{"formula": "PbSnS2", "sg": "Amm2", "case": "-0.5% biaxial strain in the (001) plane", "xc": "rSCAN", "average electron effective mass [m₀]": 0.22}
{"formula": "monoclinic BaZrHf2O7", "sg": "C2, No. 5", "case": "at the lattice parameters of BaZrTi2O7", "xc": "mBJ", "remark": "doubtful", "average electron effective mass [m₀]": 2.76}
{"formula": "monoclinic CaPb2Te3", "sg": "C2/c, No. 15", "xc": "DFT-PBEsol", "remark": "doubtful", "average electron effective mass [m₀]": 0.17}
{"formula": "Cs3Rb2AuSbP", "sg": "R3m", "xc": "DFT-r2SCAN", "average electron effective mass [m₀]": 0.24}
{"formula": "triclinic C30H20", "sg": "P-1, No. 2", "xc": "r2SCAN+D3(BJ)", "remark": "doubtful: the cell isn't fully relaxed", "average electron effective mass [m₀]": 5.20}
{"formula": "trigonal ordered In0.25Ga0.75P", "sg": "P3m1, No. 156", "case": "biaxially strained by -3% in the (10-10) plane", "xc": "r2SCAN+rVV10", "average electron effective mass [m₀]": 0.19}
{"formula": "tetragonal Sr4PBiS", "sg": "I4mm, No. 107", "case": "at 2 gigapascals", "xc": "v2-sregTM", "remark": "doubtful", "average electron effective mass [m₀]": 0.14}
{"formula": "InGa3Al2N6", "sg": "C222", "xc": "mBJ", "average electron effective mass [m₀]": 0.26}
{"formula": "monoclinic PbCrF4", "sg": "C2/m, No. 12", "xc": "DFT-r2SCAN", "average electron effective mass [m₀]": 1.21}
{"formula": "tetragonal Ba2OTe", "sg": "P4/nmm, No. 129", "case": "biaxially strained by -3% in the (001) plane", "xc": "DFT-PBEsol", "average electron effective mass [m₀]": 0.33}
{"formula": "monoclinic K2PbGe2Te4", "sg": "C2/m, No. 12", "xc": "DFT-r2SCAN", "average electron effective mass [m₀]": 0.22}
{"formula": "trigonal Pb4Mg2Se5Te", "sg": "P-3m1, No. 164", "case": "biaxially strained by -1.2% in the (11-20) plane", "xc": "DFT-HSE06", "average electron effective mass [m₀]": 0.24}
{"formula": "orthorhombic Ca2CO4", "sg": "Pnma, No. 62", "case": "at the lattice parameters of Ca2SiO4", "xc": "DFT-PBEsol", "average electron effective mass [m₀]": 0.67}
{"formula": "orthorhombic ordered Mg0.5Cd0.5Te", "sg": "Amm2, No. 38", "xc": "WC", "average electron effective mass [m₀]": 0.14}
{"formula": "triclinic C34H44", "sg": "P-1, No. 2", "case": "at 1.5 gigapascals", "xc": "HISS", "average electron effective mass [m₀]": 2.93}
{"formula": "wurtzite gallium monophosphide", "case": "at 2 gigapascals", "xc": "DFT-HSE06", "remark": "doubtful", "average electron effective mass [m₀]": 0.31, "experiment": "GaP (F-43m): electron mass = 0.254 m_e (n-type, cyclotron mass, B along [100], pulsed-field cyclotron resonance)"}